{"compound": "Hg2MgSSe2 (110) surface", "space_group": "No. 36", "system": "film 12.6 angstroms in thickness", "method": "GGA-PBEsol", "IP [eV]": 5.71}
{"compound": "BiLi2RbCl6 (11-20) surface", "space_group": "No. 148", "system": "film 9.9 angstroms in thickness", "method": "HSE", "remark": "doubtful: the cell's symmetry or starting geometry may have kept it from a lower structure", "IP [eV]": 7.76}
{"compound": "AsP", "system": "free-standing 2D crystal", "method": "PBEsol+D3(BJ)", "IP [eV]": 5.80}
{"compound": "CdMgSTe (11-20) surface", "space_group": "No. 160", "system": "film 6.5 angstroms in thickness", "method": "N12", "IP [eV]": 5.26}
{"compound": "Cs3Au2Br", "space_group": "P4/mmm", "system": "(110) surface, 5.9 Å film", "method": "GGA-PBEsol", "IP [eV]": 3.55}
{"compound": "GaCuSTe (010) surface", "space_group": "No. 9", "system": "film 12.0 angstroms in thickness", "method": "r²SCAN", "IP [eV]": 5.19}
{"compound": "Ga4TeSeS2", "system": "free-standing 2D crystal", "method": "DFT-LDA", "remark": "doubtful", "IP [eV]": 5.55}
{"compound": "VTaO5 (100) surface", "space_group": "No. 85", "system": "film 13.6 angstroms in thickness", "method": "WC", "IP [eV]": 7.40}
{"compound": "MnSbS2Cl (010) surface", "space_group": "No. 62", "system": "film 7.5 angstroms in thickness", "method": "r2SCAN+rVV10", "remark": "not the ground state", "IP [eV]": 5.57}
{"compound": "Bi2Se2Te", "space_group": "R3m", "system": "sheet, 3 layers", "method": "r2SCAN+rVV10", "remark": "doubtful", "IP [eV]": 4.73}
{"compound": "WSi3C4 (010) surface", "space_group": "No. 8", "system": "film 6.2 angstroms in thickness", "method": "HSE", "remark": "doubtful: this k-mesh is coarse for a metal", "IP [eV]": 4.60}
{"compound": "dirubidium chromium tetrachloride (Rb2CrCl4)", "space_group": "No. 139", "system": "(100) slab, film 12.4 angstroms in thickness", "method": "HSE", "IP [eV]": 3.29}